compound, space group, system, theory, remark, ω_max(Γ) [1/cm], expt.
A15 Cr₃Pt, -, under 6 GPa pressure, PET-MAD-S 1.6 (machine-learned potential), without LO-TO splitting, 246, -
Tl₃NbO₄, No. 44, -, PBEsol, without LO-TO splitting, 814, -
LuRu₂P₂, No. 139, -, HSE06, without LO-TO splitting, 472, -
PdNi₂Sn₄, No. 166, under 12 GPa pressure, MACE-MPA-0 (machine-learned potential), without LO-TO splitting, 243, -
ordered Sr₀.₅Ca₀.₅La₂InN, No. 139, +2.4% uniaxial deformation along [110], PBEsol, without LO-TO splitting, 376, -
Hf₂RuCu, No. 225, +1.6% uniaxial deformation along [110], PBEsol, without LO-TO splitting, 164, -
ordered Ca₂ZnSb₀.₅As₀.₅Bi, No. 8, -, r2SCAN, without LO-TO splitting, 248, -
MnZnSn, No. 129, -, HSE06, not the ground state; without LO-TO splitting, 203, -
TaNb3C2Sb2, P3m1, -, r2SCAN, without LO-TO splitting, 599, -
La₂YFe₃Si₆, No. 12, -, PET-OMAD-S (machine-learned potential), without LO-TO splitting, 390, -
ordered Cs₀.₅Na₀.₅CdAs, No. 164, -, PET-OMat-S+D3(BJ) (machine-learned potential), doubtful: it relaxed to a cell whose proportions differ from the given one's by over 8%; without LO-TO splitting, 201, -
CoNi₅, No. 123, -0.8% uniaxial deformation along [110], PBEsol, without LO-TO splitting, 300, -
Pd₆InSn, No. 225, -, PET-OMat-S (machine-learned potential), without LO-TO splitting, 197, -
Ta₂ZrSi₃C₆, No. 156, -, MACE-MPA-0 (machine-learned potential), without LO-TO splitting, 687, -
β-gallium oxide, -, "biaxial ε_∥ = +1.5%, (010) plane", r2SCAN, without LO-TO splitting, 736, "unstrained Ga2O3 (β, C2/m): highest zone-centre phonon = 766.7 cm⁻¹ (298 K, Ag(10), highest Raman-active mode)"
VF₅ (vanadium pentafluoride), No. 9, under 2 GPa pressure, LDA, without LO-TO splitting, 840, -